First-principles data

monoclinic BaTeO₃ (space group No. 11) by r2SCAN (remark: has imaginary modes) => largest imaginary phonon frequency -37 1/cm, max. phonon frequency 763 1/cm, highest zone-center longitudinal optical phonon frequency 763 1/cm
Zn3O(SO4)2 (space group Cmcm) by r2SCAN (remark: has imaginary modes) => largest imaginary phonon frequency -39 1/cm, max. phonon frequency 1290 1/cm, highest zone-center longitudinal optical phonon frequency 1290 1/cm